r2SCAN ΔSCF on r2SCAN+rVV10 geometries run on bare Pd(111) surface, surface Pd atom (bonded to 9 Pd, and to Mo of the adsorbate; 0.1 Å above the adsorbate-free surface's top heavy atom) beside intact adsorbed MoO2Cl2, θ = 0.95 nm⁻² (remark: its lab check passed, but had no case like this; at best metastable, as a reacted form is lower) finished: Pd 3d5/2 binding energy (referenced to the Fermi level, calibrated to one measured line) = 335.78 eV, Pd 3d5/2 binding energy shift relative to the substrate peak = 0.70 eV, Pd 3d5/2 initial-state shift vs. the substrate line = 0.20 eV, final-state contribution to the Pd 3d5/2 core-level shift relative to the substrate peak = 0.50 eV